At the HSE06 hybrid DFT level, trigonal AlIn2Ga3As6 (space group P31m, no. 157) (remark: doubtful: it includes the strain energy of another functional's geometry) shows a mixing energy relative to InGaAs2 and AlGaAs2 in the P3m1 structure of -4.079 meV/atom.